DFT results

Task: estimate the r²SCAN+rVV10 result for the band of the Hf-N stretch of N bonded to two C and Hf (mixed with the rock of CH3 bonded to N; symmetric N-C stretch of CH3 bonded to N; one mode per cell) at the reacting site before the step O-H* + (O)2Hf(C5H5)(NMe2)* → (O)3Hf(C5H5)* + HNMe2 (earlier: HfCp(NMe2)3 binds at O-H and loses NMe2 as HNMe2, then the grafted group loses NMe2 as HNMe2 to another O-H) on amorphous SiO2 with 4.1 OH per nm² (1.5 nm² cell) (remark: such values missed their lab check in r2SCAN+rVV10; one small patch, and a learned potential made the glass).
Answer: harmonic vibrational frequency 550 cm-1 and harmonic vibrational frequency upon H-to-D isotopic substitution 488 cm-1